When LaPtSbO6 [P312] is calculated with HSE06, the calculated direct gap E$_{g}$^dir is 4.28 eV, the calculated band gap with SOC is 4.10 eV and the calculated min. direct gap (incl. SOC) is 4.13 eV. We ran HSE06 on Cs$_{4}$Na$_{2}$BiAs [P$\bar{6}$m2] and found that its calculated direct gap E$_{g}$^dir is 0.68 eV, its calculated band gap with SOC is 0.24 eV and its calculated min. direct gap (incl. SOC) is 0.24 eV. We ran HSE06 on CaPbBr$_{4}$ [P2/m] and found that its calculated direct gap E$_{g}$^dir is 4.38 eV, its calculated band gap with SOC is 3.55 eV and its calculated min. direct gap (incl. SOC) is 3.67 eV. When Na$_{3}$AlF$_{7}$ [P$\bar{1}$] is calculated with HSE06, the calculated direct gap E$_{g}$^dir is 3.46 eV.